First-principles data

When the (10-11) surface of MgMn2F6 (R-3) (9.2 Å film) is calculated with PBEsol+DMFT, the largest persistent d-electron local moment in the paramagnet is 4.922 Bohr magnetons and the largest instantaneous d-electron local moment is 4.930 Bohr magnetons.
We ran DFT (r2SCAN) on osmium at the ruthenium position (Os_Ru) in Ba2MgO6Ru (Fm-3m, no. 225) (1 in every 4 substituted) (remark: not the ground state) and found that its a-axis lattice constant is 8.070 Å, its avg. dopant–NN distance (6 neighbors) is 1.870 Å and its volumetric strain based on volume per atom is 0.547 %.